First-principles data

compound & space group & case & functional & remark & result & expt. \\
\hline
NaBH4 & P42/nmc & - & HSE06 & - & theoretical E_g 7.64 eV & - \\
stannite Cu2CdGeSe4 & #121 & - & r2SCAN0 & doubtful & theoretical largest eigenvalue gap in the neighborhood of the Fermi level 1.639 eV & band gap = 1.2 eV (α, stannite type) \\
Y6ScInN8 & #10 & neutral scandium interstitial, 32-atom simulation cell, with respect to the elemental phases & revTPSS & doubtful: it includes the strain energy of another functional's geometry & E_form 4.66 eV & - \\
CaRh3Sn2 & #183 & neutral rhodium vacancy, calculated in a cell of 36 atoms & HSE06 & - & average DOS within approximately ±0.4 eV of the Fermi level 0.355 states/eV per atom & - \\
ZrF4 & #68 & - & HSE06+D3 & - & theoretical minimum direct energy gap 7.900 eV & - \\
HfZr3WC5 & #160 & - & HISS & doubtful: the cells may differ in a second way, such as a distortion that only some of them made, so their differences needn't come from the stated change & average DOS within approximately ±0.4 eV of the Fermi level 0.150 states/eV per atom & - \\
HfZr4C4 & #87 & - & PBEsol & - & average DOS within approximately ±0.2 eV of the Fermi level 0.264 states/eV per atom; Voigt–Reuss–Hill shear modulus 143.3 GPa; polycrystalline Young's modulus (Hill) 345.8 GPa; elastic constant C11 397.0 GPa; elastic constant C12 90.83 GPa; elastic constant C13 86.67 GPa & - \\
BaSn2O3 & #74 & - & WC & - & theoretical minimum direct energy gap 0.763 eV & - \\
Bi4As2S3 & P-3m1 & - & r2SCAN+D3(BJ) & - & lattice parameter a 4.103 Å; c-axis lattice parameter 16.21 Å & - \\
W4Ir5Zn & #123 & - & MACE-MPA-0 (machine-learned potential) & - & lowest Γ-point phonon frequency excluding acoustic modes (imaginary reported as negative) 46.71 cm-1 & - \\
SrAu3Si2 & #12 & (100)-oriented surface, 21.9 Å slab & r2SCAN & - & average DOS within approximately ±0.2 eV of the Fermi level 0.308 states/eV per atom & - \\
TaWN2 & Cmc21 & - & BEEF-vdW & - & average DOS within approximately ±0.2 eV of the Fermi level 0.438 states/eV per atom & - \\
Sr2Pt4Ga3Si & #21 & germanium-on-gallium substitution (4-fold site), sublattice concentration 1/9 & SOGGA & doubtful: it includes the strain energy of another functional's geometry & substitution energy E_sub 0.07 eV & - \\
In4GaN5 & #160 & antimony-on-nitrogen substitution (site 5 of 5), sublattice concentration 1/15 & HSE06 & - & theoretical energy gap between occupied and unoccupied states 0.114 eV & - \\
Ba2MgAu & #160 & (11-20)-oriented surface, 19.0 Å slab & SCAN+rVV10 & doubtful: it includes the strain energy of another functional's geometry & specific surface energy 0.54 J/m2 & - \\
NaMnCl3 & R-3 & (10-11) surface, 10.8 Å film & r2SCAN & - & theoretical E_g 3.19 eV & - \\
In2Al3P2As3 & Imm2 & (100) surface, 4.1 Å film & r2SCAN & - & VBM depth below vacuum 5.43 eV & - \\
Mg2Cd4ZnSe7 & #160 & neutral selenium vacancy (site 4 of 7), calculated in a cell of 42 atoms & HSE06 & - & theoretical largest eigenvalue gap in the neighborhood of the Fermi level 1.768 eV; theoretical energy gap between occupied and unoccupied states 1.768 eV & - \\
MnNi3Ga2 & #164 & - & LDA & - & average DOS within approximately ±0.2 eV of the Fermi level 0.579 states/eV per atom; spin polarisation near the Fermi level -24.63 %; largest local spin magnetic moment μ_spin 3.510 μ_B & - \\
AlB2-type HfB2 & #191 & chromium-on-hafnium substitution, sublattice concentration 1/8 & PBEsol & doubtful & substitution energy E_sub 3.07 eV & - \\
Ba7Al13 & P-3m1 & Ga substituting for Al (6-fold site), 1 in 26 & PBEsol & - & substitution energy E_sub -0.29 eV & - \\
Ca2Ir4InGe3 & #21 & arsenic-on-germanium substitution (5-fold site), sublattice concentration 1/9 & PBEsol & - & average DOS within approximately ±0.4 eV of the Fermi level 0.395 states/eV per atom & - \\
Rb3BAs2 & #15 & (110)-oriented surface, 6.5 Å slab & r2SCAN & - & specific surface energy 0.23 J/m2 & - \\
Pb2SeTe & #59 & neutral lead-on-tellurium antisite defect, calculated in a cell of 32 atoms & HISS & doubtful & cell spin magnetic moment 2 μ_B; largest local spin magnetic moment μ_spin 0.579 μ_B & - \\